Simulation summary

Within DFT (r2SCAN), Ge3 V5 (P63/mcm, no. 193) (-2% uniaxial strain along [1-100]) (remark: doubtful) is found to have a magnetic moment per atom of 0.3 μB/atom.

Within DFT (PBEsol), Al3 Co2 Ni3 (Pm, no. 6) (on the lattice of Co2Pd3Ni3) is found to have a magnetic moment per atom of 0.3 μB/atom.